Simulation summary

At the HSE06 level, V_O with 2 N substituting for 2 adjacent O, near the amorphous Al$_{2}$O$_{3}$/amorphous InGaZnO$_{4}$ interface (z = 0.6 Å into amorphous Al$_{2}$O$_{3}$, with z = 0 at interface 1) (remark: one site in one model; involves a charge at which two N have bonded as N2 or its anion; the defect moves or rebonds away from this site; this method missed its lab check) shows an isotropic 14N hyperfine parameter at the most spin-polarized atom in charge state +5 of 16.2 MHz.
According to HSE06, a complex of added F and an N dangling bond (back bonds to two Ga and one Al) in the vicinity of the Al$_{2}$O$_{3}$–Al$_{0.25}$Ga$_{0.75}$N(0001) interface (1.3 Å deep in Al$_{0.25}$Ga$_{0.75}$N, interface 2, N-face (000$\bar{1}$) Al$_{0.25}$Ga$_{0.75}$N/Al$_{2}$O$_{3}$) (remark: one site in one model; the passivant doesn't stay bonded at the defect; the defect moves or rebonds away from this site; this method missed its lab check) has an isotropic 14N hyperfine parameter at the most spin-polarized atom in charge state -1 of 31.2 MHz.
At the HSE06 level, Ga_Si near the SiO$_{2}$/GaN polar-face interfaces (2.0 Å deep in a-SiO$_{2}$ on N-face GaN (000$\bar{1}$), interface 2, 1 N + 3 O neighbours) (remark: one site in one model; this method missed its lab check) shows an isotropic 14N hyperfine parameter at the most spin-polarized atom in charge state 0 of 34.9 MHz.
According to HSE06, N on O's site with added H near the interface of amorphous HfO2 on amorphous In3GaZn2O8 (6.4 Å into the amorphous In3GaZn2O8 from interface 1) (remark: one site in one model; the passivant doesn't stay bonded at the defect; its depth differs with its charge; this method missed its lab check) has an isotropic 14N hyperfine parameter at the most spin-polarized atom in charge state +5 of 45.9 MHz.